Simulation summary

With r2SCAN+rVV10 on rescaled r2SCAN geometries, we obtain for the fluorine interstitial in AuAl2 (Fm-3m) (p(HF) = p(H2) = 1 bar, assuming no compound formation) (remark: not checked against measurements) a common logarithm of the equilibrium F-to-host atom ratio in solid solution at 100 °C of -13.7, a common logarithm of the equilibrium F-to-host atom ratio in solid solution at 400 °C of -9.1 and a common logarithm of the equilibrium F-to-host atom ratio in solid solution at 800 °C of -6.8. Calculations on the fluorine interstitial in TaSi2 (P6222) (1 bar F2 atmosphere, in the absence of compound formation) with DFT-r2SCAN (remark: not checked against measurements) yield a common logarithm of the equilibrium F-to-host atom ratio in solid solution at 100 °C of -17.1, a common logarithm of the equilibrium F-to-host atom ratio in solid solution at 400 °C of -11.4 and a common logarithm of the equilibrium F-to-host atom ratio in solid solution at 800 °C of -8.6.